* diamond-cubic Ge (space group Fd-3m), Cu_Ge, at the measured lattice, charge 0, spin 1/2, about Cs symmetry, nucleus: Ge with 4 Ge at 2.45 to 2.47 Å, 6.12 Å from the atom with the most spin, mean of 4 alike: DD-PBE0 on HSE06 geometries (remark: probably depends on the cell's size; sensitive to the k-mesh; the isotropic part lacks core polarization) isotropic ⁷³Ge hyperfine coupling a -1.94 MHz, axial ⁷³Ge hyperfine coupling b (A∥ = a + 2b) -0.99 MHz